{"formula": "Ag2Br2CdI2", "sg": "P1, triclinic", "xc": "PET-OMat-S (machine-learned potential)", "bulk elastic modulus [GPa]": 11}
{"formula": "SSn4Te3", "sg": "R3m, rhombohedral", "xc": "PBEsol", "remark": "without LO-TO splitting", "highest optical phonon frequency at Γ [cm^-1]": 184}